Within MACE-MPA-0 (machine-learned potential), B6N3AsP2 in Cm (+3% biaxial strain in the (001) plane) is found to have an energy relative to the unstrained cell of 21.42 meV/atom and a mean in-plane stress, positive in tension of 12.13 GPa.

MnFe2Co in C2/m (-1.2% uniaxial strain along [100]) was studied in MEAM (force field), where its energy relative to the unstrained cell equals 1.228 meV/atom and its uniaxial stress, positive in tension equals -2.768 GPa.

orthorhombic NbCu<sub>2</sub>KSe<sub>4</sub> in Ama2 (-2.4% (001) biaxial strain, out-of-plane dimension fixed) was studied in DFT (PBE), where its energy relative to the unstrained cell equals 4.640 meV/atom and its mean in-plane stress, positive in tension equals -1.122 GPa.

SiC in P3m1 (+0.75% biaxial strain in the (0001) plane) was studied in EDIP (force field), where its energy relative to the unstrained cell equals 1.830 meV/atom and its mean in-plane stress, positive in tension equals 3.743 GPa.

Within r2SCAN+rVV10, trigonal TiS<sub>2</sub> (titanium disulphide) in P-3m1 ((0001) plane strained biaxially by +3%) is found to have an energy relative to the unstrained cell of 17.89 meV/atom and a mean in-plane stress, positive in tension of 5.022 GPa.

monoclinic Zn<sub>4</sub>Cu in C2/m (+2% axial strain in the [100] direction) was studied in DFT (PBE) (remark: doubtful), where its energy relative to the unstrained cell equals 2.051 meV/atom.

Within GFN1-xTB (tight binding), a two-dimensional crystal of MoWSe<sub>4</sub> (+1.5% in-plane uniaxial strain perpendicular to the shortest lattice vector, other dimensions fixed) is found to have an energy relative to the unstrained cell of 2.001 meV/atom and a uniaxial stress, positive in tension of 1.308 N/m.

Within PET-OMat-S (machine-learned potential), tetragonal ZrHfSe<sub>4</sub> in I-4m2 ((001) plane strained biaxially by +0.75%) is found to have an energy relative to the unstrained cell of 1.670 meV/atom and a mean in-plane stress, positive in tension of 1.289 GPa.

monoclinic Ti<sub>3</sub>HfSi<sub>4</sub> in P2<sub>1</sub>/m (-2.25% axial strain in the [100] direction) was studied in MACE-MPA-0 (machine-learned potential), where its energy relative to the unstrained cell equals 6.359 meV/atom and its uniaxial stress, positive in tension equals -5.886 GPa.

Sr2CrReO6 in Fm-3m (+1% biaxial strain in the (001) plane) was studied in MACE-MPA-0 (machine-learned potential), where its energy relative to the unstrained cell equals 1.937 meV/atom and its mean in-plane stress, positive in tension equals 2.426 GPa.

trigonal Ti<sub>3</sub>SrBa<sub>2</sub>O<sub>9</sub> in P-3m1 (-1% axial strain in the [11-20] direction) was studied in rigid-ion Morse (force field), where its energy relative to the unstrained cell equals 0.961 meV/atom and its uniaxial stress, positive in tension equals -2.482 GPa.

Within DFT (PBE), rhombohedral CdBa<sub>2</sub>B<sub>6</sub>O<sub>12</sub> in R-3 (applied [1-100]–[0001] shear of +4.5%) is found to have an energy relative to the unstrained cell of 0.869 meV/atom and a shear stress of 0.455 GPa.

A two-dimensional crystal of FeCrO<sub>4</sub> (ferrous chromate) (+3% in-plane uniaxial strain perpendicular to the shortest lattice vector, other dimensions fixed) was studied in PET-OMat-S (machine-learned potential), where its energy relative to the unstrained cell equals 6.283 meV/atom and its uniaxial stress, positive in tension equals 2.482 N/m.

orthorhombic NiIrGe<sub>2</sub> in Pmn2<sub>1</sub> (+3% (001) biaxial strain, out-of-plane dimension fixed) was studied in DFT (PBE), where its energy relative to the unstrained cell equals 28.55 meV/atom and its mean in-plane stress, positive in tension equals 9.422 GPa.

Within DFT (r2SCAN), CSi7 in Amm2 (+2.4% biaxial strain in the (100) plane) (remark: doubtful) is found to have an energy relative to the unstrained cell of 15.59 meV/atom.

Within GFN1-xTB (tight binding), tetragonal AlIn<sub>5</sub>P<sub>6</sub> in P-4m2 (+2.4% axial strain in the [001] direction) is found to have an energy relative to the unstrained cell of 2.170 meV/atom and a uniaxial stress, positive in tension of 1.160 GPa.

orthorhombic Al<sub>3</sub>Zr<sub>3</sub>Y<sub>2</sub> in Amm2 ((010) plane strained biaxially by +2%) was studied in MACE-MPA-0 (machine-learned potential) (remark: doubtful: it relaxed to a cell whose proportions differ from the given one's by over 8%), where its energy relative to the unstrained cell equals 1.499 meV/atom and its mean in-plane stress, positive in tension equals 0.514 GPa.

Within DFT (PBEsol), a two-dimensional crystal of WCSe (biaxial in-plane strain ε = +3%) is found to have an energy relative to the unstrained cell of 20.43 meV/atom and a mean in-plane stress, positive in tension of 3.879 N/m.

Within r2SCAN+D3(BJ)-ATM, tetragonal Ti₂CaBaO₆ in P4/mmm (+3.6% shear strain between [110] and [001]) is found to have an energy relative to the unstrained cell of 4.815 meV/atom and a shear stress of 3.662 GPa.

Ba2BiTaO6 in R-3 (+0.8% biaxial strain in the (10-10) plane) was studied in DFT (PBEsol) (remark: doubtful: the cells may differ in a second way, such as a distortion that only some of them made, so their differences needn't come from the stated change), where its energy relative to the unstrained cell equals -0.324 meV/atom and its mean in-plane stress, positive in tension equals 0.664 GPa.

Within DFT (PBEsol), rhombohedral Sn<sub>3</sub>ZrS<sub>8</sub> in R-3m ((0001) plane strained biaxially by +1.5%) is found to have an energy relative to the unstrained cell of 2.450 meV/atom and a mean in-plane stress, positive in tension of 1.299 GPa.

CsCu2Br3 in Cmcm (-1.2% biaxial strain in the (001) plane) was studied in DFT (PBE), where its energy relative to the unstrained cell equals 0.378 meV/atom and its mean in-plane stress, positive in tension equals -0.152 GPa.

Hf5CN4 in R-3m (+1% biaxial strain in the (0001) plane) was studied in PET-OMAD-S (machine-learned potential), where its energy relative to the unstrained cell equals 3.333 meV/atom and its mean in-plane stress, positive in tension equals 4.519 GPa.

Within PET-OMat-S (machine-learned potential), SnSi3Ge4 in Cm (-0.75% biaxial strain in the (100) plane) is found to have an energy relative to the unstrained cell of 1.316 meV/atom and a mean in-plane stress, positive in tension of -1.178 GPa.